Computed values

formula & space group & case & functional & carbon-13 contact hyperfine coupling [MHz] & b(¹³C) (where A∥ = a + 2b) [MHz] & local spin population from Voronoi analysis [electrons] \\
\hline
4H-SiC & P63mc & interstitial Fe, 4H polytype, charge +1, spin 3/2, about C3v symmetry, nucleus: C with 4 Si at 1.86 to 2.01 Å and 1 Fe at 2.09 Å, 2.09 Å from the atom with the most spin, mean of 3 alike & PBEsol on HSE06 geometries & 4.47 & 1.40 & 0.066 \\
cubic diamond (C) & - & vacancy, charge +1, spin 1/2, about C2v symmetry, nucleus: C with 4 C at 1.53 to 1.55 Å, 2.42 Å from the atom with the most spin, mean of 2 alike & PBEsol on HSE06 geometries & 21.7 & 3.76 & 0.028 \\